Calculated properties

When As₂Mg₂NaRb [P4mm, no. 99] (in the unit cell of KNaMg₂As₂) is calculated with DFT-PBEsol, the lowest Γ-point phonon frequency excluding acoustic modes (imaginary reported as negative) is 85.40 cm^-1.